magnesium cadmium mercury telluride (MgCd3Hg2Te6) (P3m1), uniaxially strained by +3.6% along [1-100] by r2SCAN meta-GGA (remark: without LO-TO splitting) -> top optical phonon 257 cm⁻¹
BaIrSiO6 (P312), +2% uniaxial strain along [11-20] by SevenNet-l3i5 (machine-learned potential) (remark: without LO-TO splitting) -> top optical phonon 695 cm⁻¹
Ga2Te5 (I4/m), +2.25% uniaxial strain along [100], other dimensions held by HSE06 hybrid DFT (remark: without LO-TO splitting) -> top optical phonon 236 cm⁻¹
chalcopyrite zinc tin nitride (I-42d) by optB88-vdW (remark: without LO-TO splitting) -> top optical phonon 587 cm⁻¹